formula; space group; system; theory; remark; result
Al2Pt; #225; substitutional Ta impurity at the Pt site, rich limits set by the pure elements or spontaneous vacancies, ignoring other compounds; RPBE on r²SCAN geometries; not checked against measurements; "solution energy (Pt-rich, Ta from bulk Ta) 4.84 eV; solution energy (Al-rich, Ta from bulk Ta) 2.20 eV"
Ti2CN; #141; substitutional La impurity at the Ti site, an ordered alloy; optB86b-vdW on r²SCAN geometries; not checked against measurements; solution energy (against bulk La and bulk Ti) 6.01 eV
Ta4N3; #139; substitutional Ru impurity at the Ta site, vacancy-ordered rock-salt structure, the lowest of the inequivalent sites; optB86b-vdW on r²SCAN geometries; not checked against measurements; solution energy (against bulk Ru and bulk Ta) 2.31 eV
AlMo3; #223; substitutional Ge impurity at the Al site, rich limits set by the pure elements or spontaneous vacancies, ignoring other compounds; RPBE on r²SCAN geometries; not checked against measurements; "solution energy (Mo-rich, Ge from bulk Ge) -0.60 eV; solution energy (Al-rich, Ge from bulk Ge) 0.32 eV"
rhodium interstitial in amorphous Ga2O3; -; charge +3, Fermi level at mid-gap, mean over cells' lowest sites; r²SCAN+rVV10 on r²SCAN geometries; "not checked against measurements; a learned potential made the glass"; "solution energy (against bulk Rh) 0.69 eV; solution energy (against a free Rh atom) -5.10 eV"
ruthenium interstitial in amorphous Ge2As3Se5; -; charge +4, Fermi level at mid-gap, mean over cells' lowest sites; r2SCAN; "not checked against measurements; a learned potential made the glass; charge or spin leaves the guest in some cells; the guest binds to a flaw of the glass in some cells"; "solution energy (against bulk Ru) 3.47 eV; solution energy (against a free Ru atom) -2.80 eV"
AlTiN2; #141; S bound to the Ti vacancy, S next to 2 N, one Al atom moved from its own site to a site of Ti, including the vacancy's formation, S taken from S2 gas, removed Ti referred to the pure element; RPBE on rescaled r²SCAN geometries; not checked against measurements; "solution energy (without zero-point energy) 6.14 eV; solution energy (with zero-point energy from r2SCAN) 6.20 eV"
HfB2; #191; substitutional Na impurity at the Hf site; PBEsol on r²SCAN geometries; "not checked against measurements; may not be converged with the cell's size"; solution energy (against bulk Na and bulk Hf) 4.31 eV
Ta; Im-3m; B trapped at a vacancy, B next to 9 Ta, including the vacancy's formation, B taken from B2H6 with release of H2; RPBE on rescaled r²SCAN geometries; not checked against measurements; "solution energy (without zero-point energy) 1.97 eV; solution energy (with zero-point energy from r2SCAN) 1.58 eV"
single Ni interstitial in densified amorphous SiO2; -; charge +1, Fermi level at mid-gap, mean over cells' lowest sites; HSE06 on r²SCAN geometries; "not checked against measurements; the glass is a bond-switching model"; solution energy (against a free Ni atom) -2.04 eV
MoSi2; #139; substitutional Sb impurity at the Mo site, rich limits set by the pure elements or spontaneous vacancies, ignoring other compounds; PBEsol on r²SCAN geometries; "not checked against measurements; may not be converged with the cell's size"; "solution energy (Mo-rich, Sb from bulk Sb) 6.91 eV; solution energy (Si-rich, Sb from bulk Sb) 5.10 eV"
TiB2; #191; interstitial Re atom; RPBE on r²SCAN geometries; "not checked against measurements; may not be converged with the cell's size; it pushes an atom of B off its site"; solution energy (against bulk Re) 12.36 eV
rhodium interstitial in amorphous Si4O5N2; -; charge +2, Fermi level at mid-gap, mean over cells' lowest sites; DD-PBE0 on r²SCAN geometries; "not checked against measurements; a learned potential made the glass; an electronic state is unsure; this method may prefer other sites"; solution energy (against a free Rh atom) 0.40 eV
RuSi; #221; substitutional Ge impurity at the Ru site, rich limits set by the pure elements or spontaneous vacancies, ignoring other compounds; optB86b-vdW on r²SCAN geometries; "not checked against measurements; may not be converged with the cell's size"; "solution energy (Ru-rich, Ge from bulk Ge) 4.08 eV; solution energy (Si-rich, Ge from bulk Ge) 3.48 eV"
RhSi; #62; substitutional Ge impurity at the Rh site, rich limits set by the pure elements or spontaneous vacancies, ignoring other compounds; RPBE on r²SCAN geometries; not checked against measurements; "solution energy (Rh-rich, Ge from bulk Ge) 2.99 eV; solution energy (Si-rich, Ge from bulk Ge) 1.41 eV"
Ti2AlN; P63/mmc; La on Al's site; PBEsol on r²SCAN geometries; not checked against measurements; solution energy (against bulk La and bulk Al) 2.74 eV